Calculated properties

Task: estimate the DFT-LDA result for ZrS2 (P-3m1) (-1.5% biaxial strain in the (0001) plane, other dimensions held).
Answer: calculated minimum direct band gap 1.267 eV

Q: What does GW (G₀W₀@PBE) give for the gallium aluminum arsenide GaAlAs<sub>2</sub> (P-4m2, no. 115) (-4.5% biaxial strain in the (001) plane, other dimensions held)?
A: The calculated minimum direct band gap is 1.824 eV.

Q: What does SCAN give for Cu2ScAlO4 (P-3m1) (on the lattice of Cu2GaAlO4)?
A: The calculated energy gap is 2.16 eV.

Q: What does MACE-MPA-0 (machine-learned potential) give for the lead tin titanium oxide Pb<sub>2</sub>SnTiO<sub>6</sub> (P4mm, no. 99)?
A: The lowest zone-center optical phonon frequency (negative if imaginary) is 26.07 cm^-1.

Q: What does DFT (PBEsol) give for the zirconium titanium silicide ZrTiSi<sub>2</sub> (P2<sub>1</sub>/m, no. 11) (+3% biaxial strain in the (100) plane, other dimensions held)?
A: The mean NN distance is 2.575 angstrom, the shortest bond length from Zr to its first coordination sphere is 2.679 angstrom and the largest Zr–ligand distance in the first coordination shell is 2.878 angstrom.

Task: estimate the PBE+D3(BJ) result for Sn<sub>2</sub>ZrTe<sub>3</sub>S<sub>2</sub>Se (P3m1, no. 156).
Answer: formation energy from the elements -0.58 eV atom⁻¹

Q: What does MACE-MPA-0 (machine-learned potential) give for intermetallic Mo<sub>3</sub>Fe<sub>3</sub>In<sub>2</sub> (R-3m, no. 166)?
A: The elastic stiffness c44 is 26.23 GPa, the Poisson's ratio (Hill) is 0.424, the longitudinal sound velocity v<sub>l</sub> (polycrystalline) is 4.422 km s⁻¹, the aggregate shear-wave velocity V<sub>S</sub> is 1.607 km s⁻¹ and the Debye temperature from elastic constants is 219.4 K.

Q: What does PBE+D3(BJ) give for Mo2ReS6 (Cm) (-1.5% biaxial strain in the (001) plane)?
A: The a-axis lattice constant is 16.07 angstrom, the unit-cell edge length b is 3.085 angstrom, the length of lattice vector c is 6.304 angstrom, the calculated density is 6.314 g/cm^3, the mean NN distance is 2.392 angstrom and the shortest bond length from Mo to its first coordination sphere is 2.395 angstrom.

Q: What does DFT (PBE) give for the calcium iron carbide Ca<sub>4</sub>Fe<sub>3</sub>C<sub>5</sub> (C2/m, no. 12)?
A: The cell volume per atom is 16.0 Å³ per atom.

Task: estimate the MACE-MPA-0 (machine-learned potential) result for the sodium lithium barium nitride NaLiBa<sub>6</sub>N<sub>2</sub> (P-6m2, no. 187).
Answer: elastic stiffness c44 3.30 GPa

Q: What does rSCAN give for copper scandium oxide (P4/mmm, no. 123) (remark: doubtful: it includes the strain energy of another functional's geometry)?
A: The formation energy from the elements is -2.06 eV atom⁻¹.

Q: What does rigid-ion Morse (force field) give for the zirconium titanium oxide ZrTi<sub>2</sub>O<sub>6</sub> (C2, no. 5) (+0.75% biaxial strain in the (100) plane) (remark: doubtful)?
A: The ΔE vs. the undeformed cell is 0.617 meV/atom and the avg. in-plane stress (+ = tension) is 0.603 GPa.